DFT results

[rev-vdW-DF2] RuH(PF₃)₃ on the Al-terminated (100) surface of RuAl: net Bader charge of the adsorbate = -1.45 e, Δφ on adsorption at 1.61 nm² per adsorbate = 0.79 eV, ω_max of the adsorbate (harmonic) = 1579 1/cm
[rev-vdW-DF2] Al(N(CH3)2) adsorbed on Mo(111): net Bader charge of the adsorbate = 0.18 e, Δφ on adsorption at 1.2 nm² per adsorbate = -0.36 eV, ω_max of the adsorbate (harmonic) = 2976 1/cm
[rev-vdW-DF2] CH₃CCHCCH on the Si-terminated (111) surface of NiSi₂: net Bader charge of the adsorbate = -2.06 e, Δφ on adsorption at 1.15 nm² per adsorbate = -0.48 eV, ω_max of the adsorbate (harmonic) = 3006 1/cm
[r²SCAN+rVV10] MeNH2 adsorbed on Ir(111), with a quarter layer of O in fcc hollows (2×2), molecular adsorption, coverage 0.98 nm⁻²: net Bader charge of the adsorbate = 0.26 e, change in surface work function due to the adsorbate = -1.06 eV
[rev-vdW-DF2] PF adsorbed on Co(0001): net Bader charge of the adsorbate = -0.18 e, Δφ on adsorption at 0.85 nm² per adsorbate = 0.14 eV, ω_max of the adsorbate (harmonic) = 801 1/cm
[rev-vdW-DF2] SiFI₂ on Si-terminated tetragonal WSi₂(112) (remark: the surface itself rearranges; some starts fell apart, so it may be short-lived): net Bader charge of the adsorbate = -0.35 e, Δφ on adsorption at 1.24 nm² per adsorbate = -0.16 eV, ω_max of the adsorbate (harmonic) = 793 1/cm
[rev-vdW-DF2] CCH₂CH₂CH(O)CHCH₂CH₂CH ring adsorbed on Rh(111): net Bader charge of the adsorbate = -0.64 e, Δφ on adsorption at 1.01 nm² per adsorbate = -1.10 eV, ω_max of the adsorbate (harmonic) = 2989 1/cm
[r²SCAN+rVV10] CH₃ adsorbate on a bare germanium (100) substrate, p(2×2) buckled-dimer surface, molecular adsorption, coverage 0.78 nm⁻²: net Bader charge of the adsorbate = -0.31 e, shift in the local vacuum level above the surface upon adsorption = -0.15 eV, size of the Hirshfeld-partitioned spin moment on the adsorbed species = 0.00 μ_B
[rev-vdW-DF2] CH2OH adsorbed on Co/Si-terminated CoSi2(110): net Bader charge of the adsorbate = -0.75 e, Δφ on adsorption at 1.21 nm² per adsorbate = -0.37 eV, ω_max of the adsorbate (harmonic) = 3243 1/cm
[r²SCAN+rVV10] MeSH adsorbed on hydroxylated anatase TiO2(001), with 4.7 terminal OH per nm², molecular adsorption, coverage 0.78 nm⁻² (remark: the real surface's reconstruction is left out): net Bader charge of the adsorbate = 0.13 e, shift in the local vacuum level above the surface upon adsorption = -0.37 eV
[rev-vdW-DF2] Cu(CH3) adsorbed on Cu(111): net Bader charge of the adsorbate = -0.02 e, Δφ on adsorption at 0.9 nm² per adsorbate = 0.08 eV, ω_max of the adsorbate (harmonic) = 3044 1/cm
[rev-vdW-DF2] CH₂C adsorbed on the NiSi (010) facet terminated by nickel and silicon (b axis shortest, c axis longest): net Bader charge of the adsorbate = -1.39 e, Δφ on adsorption at 1.16 nm² per adsorbate = -0.23 eV, ω_max of the adsorbate (harmonic) = 3073 1/cm
[r²SCAN+rVV10] acetic acid adsorbed on bare monoclinic HfO2(-111), molecular adsorption, coverage 0.76 nm⁻² (remark: at best metastable, as a reacted form is lower in r2SCAN+rVV10): net Bader charge of the adsorbate = -0.13 e, shift in the local vacuum level above the surface upon adsorption = -0.33 eV
[r²SCAN+rVV10] EtSH adsorbed on hydroxylated β-Ga2O3(010), with 5.8 terminal OH and 5.8 bridging OH per nm², molecular adsorption, coverage 0.73 nm⁻²: net Bader charge of the adsorbate = 0.10 e, shift in the local vacuum level above the surface upon adsorption = -0.32 eV
[r²SCAN+rVV10] MeCHO adsorbed on amorphous Si3N4 with 4.3 NH2 and 4.3 NH per nm², molecular adsorption, coverage 0.86 nm⁻² (remark: one small patch, and a learned potential made the glass; the surface is metastable, as it has a lower form; at best metastable, as a reacted form is lower in r2SCAN+rVV10): net Bader charge of the adsorbate = -0.47 e, shift in the local vacuum level above the surface upon adsorption = 0.11 eV
[rev-vdW-DF2] atomic O adsorbed on Ru(0001) precovered with 1.3 PhEt per nm², 1.59 nm² cell, PhEt: ethylbenzene: net Bader charge of the adsorbate = -0.88 e, ΔΦ (after minus before adsorption) = 0.01 eV, ω_max of the adsorbate (harmonic) = 469 1/cm
[rev-vdW-DF2] Ni(CH3C(O)CC(CH3)O)(acac) adsorbed on Al/Ni-terminated NiAl(110), acac: acetylacetonate: net Bader charge of the adsorbate = -2.12 e, Δφ on adsorption at 1.64 nm² per adsorbate = -1.04 eV, ω_max of the adsorbate (harmonic) = 3099 1/cm
[r²SCAN+rVV10] EtCOOH adsorbed on α-cristobalite SiO2(101) with 4.9 single silanols per nm², molecular adsorption, coverage 0.61 nm⁻²: net Bader charge of the adsorbate = 0.01 e, shift in the local vacuum level above the surface upon adsorption = -0.21 eV
[rev-vdW-DF2] adsorbate cyclo[CH(SiH)CHCHCHCH] on a CoSi(100) slab with Co and Si both in the terminating layer: net Bader charge of the adsorbate = -0.60 e, Δφ on adsorption at 1.17 nm² per adsorbate = -0.55 eV, ω_max of the adsorbate (harmonic) = 3092 1/cm
[rev-vdW-DF2] Al(CH3)Cp adsorbed on Al/Sc-terminated Al3Sc(111): net Bader charge of the adsorbate = -0.46 e, Δφ on adsorption at 1.16 nm² per adsorbate = -0.41 eV, ω_max of the adsorbate (harmonic) = 3131 1/cm
[r²SCAN+rVV10] NMe3 adsorbed on bare monoclinic WO3(001), molecular adsorption, coverage 0.92 nm⁻²: net Bader charge of the adsorbate = 0.14 e, shift in the local vacuum level above the surface upon adsorption = -0.68 eV
[r²SCAN+rVV10] AlMe2Cl adsorbed on 4H-SiC(0001), with one H on each top Si atom, molecular adsorption, coverage 1.02 nm⁻²: net Bader charge of the adsorbate = -0.01 e, shift in the local vacuum level above the surface upon adsorption = 0.28 eV
[rev-vdW-DF2] CHCHCO on the (111) surface of nickel: net Bader charge of the adsorbate = -0.81 e, Δφ on adsorption at 0.85 nm² per adsorbate = -0.29 eV, ω_max of the adsorbate (harmonic) = 3009 1/cm
[r²SCAN+rVV10] SiMe2(NMe2)2 adsorbed on amorphous Si2N2O with 1.7 NH2, 3.4 OH and 3.4 NH per nm², molecular adsorption, coverage 0.85 nm⁻² (remark: one small patch, and a learned potential made the glass; the surface is metastable, as it has a lower form): net Bader charge of the adsorbate = 0.05 e, shift in the local vacuum level above the surface upon adsorption = -0.57 eV